When CdCrF₆In (P312) is calculated with r²SCAN, the mean electron effective mass is 1.57 electron masses. When zinc blende CoN (at 12 GPa) is calculated with WC, the density of states within about 0.2 eV of the Fermi level is 0.689 states/eV per atom and the mean Fermi velocity is 5.123 10⁵ m/s.